Ag5Sb (C2/m) was studied in r2SCAN meta-GGA, where its Fermi-level DOS including spin-orbit effects equals 0.31 per eV per atom.